DFT results

BaCa4Te5 (C2/m)
functional: r²SCAN+rVV10
shear modulus: 24.4 GPa
Young's modulus: 60.6 GPa
Poisson ratio: 0.24
density: 4.55 g/cm³
hydrostatic bulk modulus: 39.0 GPa
universal anisotropy index: 0.74

C8H12F6N3P (P-1)
functional: r²SCAN+rVV10
mean Bader basin volume (C): 9.1 Å³
mean Bader basin volume (H): 5.8 Å³
mean Bader basin volume (P): 2.1 Å³
mean Bader basin volume (N): 14.9 Å³
mean Bader basin volume (F): 14.3 Å³